PBEsol (partly with r2SCAN force constants) + T-matrix and Boltzmann transport run on 3C-SiC, O_C, charge +2, no free-carrier scattering, 1e20 defects/cm³ (remark: the same calculation in r2SCAN missed its lab check on dopants that give free carriers; the defect's scattering is probably a little low; may not be converged in the phonon mesh) finished: LTC at 300 K with the defect modelled solely by changes in interatomic force constants = 272 W/m·K
DFT-r2SCAN run on zinc-blende BP in F-43m, Cl on P's site, charge +2 finished: Cl self-force constant (same in all directions) = 5.8 eV/Å²
ωB97M-V/SMD//B3LYP-D4 run on the aqueous cleavage of the Si-Br bond of Si(SiH3)3-Br (a cluster model of silicon after a halogen's etch) by acid hydrolysis with H3O⁺, 3 further explicit waters, etchant at 1 mol/L, associative path (remark: this method missed its lab check; the change with temperature is unreliable; rough, as its top isn't a saddle; probably too high, as the hydronium must stay beside the bond) finished: maximum Gibbs energy rise from the reactants or any minimum to a later transition state at 80 °C = 101.3 kJ/mol, log10 of the reaction rate per bond in 1/s from the Eyring equation at 80 °C with 1 M etchant = -2.1, maximum Gibbs energy rise from the reactants or any minimum to a later transition state at 160 °C = 117.5 kJ/mol, log10 of the reaction rate per bond in 1/s from the Eyring equation at 160 °C with 1 M etchant = -1.2
B3LYP-D4/C-PCM with no outer waters run on aqueous [WCl6]⁻, octahedral, doublet (remark: a structure keeps a stray imaginary mode) finished: minimum W–Cl bond length = 2.358 Å, length of the longest tungsten–chlorine bond = 2.363 Å
DFT-PBEsol run on polar orthorhombic (Pca21) HfO2 with Ta on 12.5% of the cation sites and N on 6.25% of the anion sites, stress-free, one quasi-random Hf28Ta4O60N4 cell (remark: not checked against measurements) finished: VRH bulk modulus = 226 GPa, GH = 115 GPa
ωB97M-V/SMD//B3LYP-D4 run on scission of the Si-N bond of SiF3-NH2 (a Si3N4 model cluster) by OH⁻ in aqueous solution, 3 further explicit waters, etchant at 1 mol/L, associative path (remark: this method missed its lab check; ωB97M-V's Si-N barriers are far below those from measured etch rates) finished: maximum Gibbs energy rise from the reactants or any minimum to a later transition state at 25 °C = 39.6 kJ/mol, log10 of the reaction rate per bond in 1/s from the Eyring equation at 25 °C with 1 M etchant = 5.9, log_10 of the second-order transition-state theory rate constant per bond in M⁻¹ s⁻¹ (25 °C, dilute limit) = 5.9
RPA@PBEsol//r2SCAN+rVV10 run on EtSH adsorbed on TiN(111), with a full layer of O in the places of the next N, coverage 1.08 per nm², intact (remark: not checked against measurements; an idealized termination) finished: adsorption energy (negative if bound) = -0.32 eV
transition-state theory on optB88-vdW//r2SCAN+rVV10 run on amorphous Si3N4 with surface densities of 4.3 NH2 and 4.3 NH per nm², MoO2Cl2 adsorbed on a full inhibitor layer of acetylacetone (enol) (bound by Hacac + NH2* → C5H7O2* + NH3; 3.4 per nm²), less one molecule per cell,, 1.16 nm² cell (remark: not checked against measurements; one patch of a glass that a learned potential made; the slab has a lower form; with estimated vibrations) finished: activation energy for molecular desorption from the Arrhenius equation at 400 °C = 1.05 eV, log10 of the molecular desorption rate constant in s⁻¹ at 250 °C = 8.3, log10 of the molecular desorption rate constant in s⁻¹ at 400 °C = 10.6, log10 of the molecular desorption rate constant in s⁻¹ at 550 °C = 12.0
ωB97M-V//ωB97X-D3(BJ) run on dissociative electron attachment to gas-phase NbF2Cl yielding NbF2⁻ + Cl (remark: not checked against measurements) finished: 0 K thermochemical limit for the reaction = 3.32 eV
DD-RSH-CAM run on wurtzite BeO in P63mc, interstitial Ru (remark: a lower state may be missing; this method missed its lab check on levels) finished: emission FWHM at 300 K for hole capture in charge state +1 = 1.01 eV
rev-vdW-DF2 run on adsorbed IrCl(CO)3 on Ir(111) (remark: this method missed its lab check on binding energies) finished: harmonic Gibbs free energy of adsorption at 10 Pa and 200 °C = -1.90 eV, harmonic Gibbs free energy of adsorption at 10 Pa and 300 °C = -1.61 eV, harmonic Gibbs free energy of adsorption at 10 Pa and 400 °C = -1.32 eV
r2SCAN-D4//ωB97X-D3(BJ) run on gas-phase ion-pair formation e⁻ + GaCl2(OMe) → GaCl(OMe)⁺ + Cl⁻ + e⁻ (remark: not checked against measurements) finished: 0 K thermochemical limit for the reaction = 8.47 eV
r2SCAN+rVV10 run on wurtzite CdS in #186, Ge_Cd finished: number of unpaired electrons in the +2 charge state = 0.0, number of unpaired electrons in the +1 charge state = 1, number of unpaired electrons in the 0 charge state = 0.0, local magnetic moment on the Ge atom in charge state +1, within its PAW sphere = 0.18 Bohr magnetons
DFT-PBEsol run on Ag_6 cluster on the clean m-HfO2(-111) surface, unreacted with the surface (remark: the same calculation in r2SCAN+rVV10 missed its lab check; the flat form isn't level) finished: energy of the heaped or upright form less the flat-lying form = -0.04 eV
ωB97M-V//ωB97X-D3(BJ) run on gaseous ZrHF, name: fluorohydridozirconium finished: Zr 5s weight in the hole orbital created by vertical ionization = 54 %, Zr 4d weight in the hole orbital created by vertical ionization = 38 %, proportion of the orbital vacated on vertical ionisation lying outside the occupied shells of the free atoms = 7 %, rms radius of the hole orbital for vertical ionization = 1.8 Å
DFT-r2SCAN run on non-crystalline InGaZnO4, O atom (bonded to 2 Ga and 1 Zn; 3.35 Å from the defect) at an O vacancy holding one H (charge -1; as H on metal; the missing O was bonded to 1 In, 1 Ga and 2 Zn; nearest metals Ga at 2.0 Å, In at 2.1 Å, Zn at 2.3 Å, Zn at 2.4 Å and In at 3.6 Å) (remark: not checked against measurements; a learned potential made the glass; it may ionize in a larger cell; metals trap two of the electrons, and in HSE06 such forms are almost never as stable as charge +1; without the cell's charged background, about 0.2 eV higher per unit of positive charge; with the core hole its sign may differ) finished: initial-state O 1s binding energy relative to the average for oxygen in the defect-free film = -0.28 eV, ΔEB(O 1s, initial state) with respect to the same site in the defect-free cell = -0.26 eV
r2SCAN+rVV10 run on wurtzite GaN co-doped with Li (8.33% of cation sites) and Hf (16.7% of cation sites), stress-free, one quasi-random Ga36Hf8Li4N48 cell (remark: not checked against measurements) finished: a lattice parameter = 3.257 Å, unit-cell parameter c = 5.179 Å
r2SCAN+rVV10 run on phosphosilicate glass with one P to eight Si (modelled as Si32P4O74), reaction P=O + NH3 → P(NH2)-OH of one molecule with one P=O bond, at one 1.45 Å bond picked as typical, with the attacked P bonded to 4 O, and the double bond's O to 1 P (remark: the glass is a bond-switching model) finished: ZPVE contribution to the reactant-complex energy (w.r.t. the infinitely separated molecule and glass) = 0.05 eV, ΔE_ZPE at the TS (vs. free gas + empty glass) = -0.01 eV
DD-PBE0 on HSE06 geometries run on diamond cubic Si in #227, Zn_Si–Sb_Si pair, charge 0, spin 1/2, about Cs symmetry, nucleus: Si with 4 Si at 2.36 to 2.37 Å, 3.81 Å from the atom with the most spin, mean of 2 alike (remark: probably depends on the cell's size; the isotropic part lacks core polarization) finished: ²⁹Si isotropic hf coupling (Axx + Ayy + Azz)/3 = -8.71 MHz, b(²⁹Si) (A∥ = a + 2b) = -3.97 MHz
a collision-limit estimate on r2SCAN-D4//PBE0-D3(BJ) with Lindemann falloff run on the gas-phase reaction Ir(acac)(cod) → Ir(cod) + acac, acac: acetylacetonate, cod: 1,5-cyclooctadiene (remark: not checked against measurements) finished: log10 of an upper bound on the rate constant in s⁻¹ at 300 °C, in 100 Pa of N2 = -22.9
ωB97X-D3(BJ) run on gas-phase conversion of Ga(C2H5)3 to Ga(NH2NH)(C2H5)2 via protonolysis by N2H4 with release of C2H6 finished: distance between the newly bonded Ga and N atoms in the first product = 1.83 Å, Mayer bond order of the first product's new gallium–nitrogen bond = 1.13, charge on Ga in the first product from Hirshfeld population analysis = 0.50 e, r(H–C) for the bond formed in the second product = 1.10 Å, Mayer bond order (MBO) of the newly formed H–C bond in the second product = 0.98
LAK on r2SCAN geometries run on a-InGaZnO (In:Ga:Zn = 2:1:2), O atom (bonded to 2 Ga and 2 Zn; 2.98 Å from the defect) at an O vacancy holding one H (charge -1; as H on metal; the missing O was bonded to 3 In and 1 Ga; nearest metals Ga at 1.6 Å, In at 2.2 Å, In at 2.4 Å, In at 2.5 Å and Ga at 3.4 Å) (remark: such values missed their lab check; a learned potential made the glass; the structure isn't a minimum in HSE06; it may ionize in a larger cell; metals trap two of the electrons, and in HSE06 such forms are almost never as stable as charge +1) finished: ¹⁷O NMR quadrupolar coupling parameter C_Q = 2.29 MHz
PBE0-D3(BJ)//ωB97X-D3(BJ) run on electron-impact cracking of CuCl(CO) gas to CuCl⁺ + CO + 2e⁻ (remark: not checked against measurements) finished: 0 K thermochemical limit for the reaction = 11.77 eV
r2SCAN+rVV10 run on clean (110) surface of molybdenum, butylphosphonic acid adsorbed, 1.12 nm² cell finished: molecular adsorption energy, E(surface + molecule) − E(surface) − E(molecule) = -2.02 eV